DFT results

V2Te3 [R-3], +1% biaxial strain in the (0001) plane by LDA -> average DOS within approximately ±0.2 eV of the Fermi level 1.175 states/eV per atom, spin polarization ratio near the Fermi energy 74.28 %, maximum local spin moment 1.899 μ_B